DFT results

Within LDA, TaHf2TiO8 (Pmmm, orthorhombic) is found to have an E_form of -3.5 eV/atom.

Within SCAN, GaB2N2P (P3m1, trigonal) is found to have an E_form of -0.5 eV/atom.